Computed values

| formula | case | theory | remark | shortest Ga-Se distance (Ga with 6 neighbors) [Å] | longest Ga-Se distance (Ga with 6 neighbors) [Å] | Cu-Se distance (Cu with 3 neighbors) [Å] |
|---|---|---|---|---|---|---|
| single CuInP2S6-type layer of CuGaP2Se6 | polarization up, relaxed from polar initial positions | r2SCAN+rVV10 | not checked against measurements; another form is lower than the polar one | 2.54 | 2.73 | 2.33 |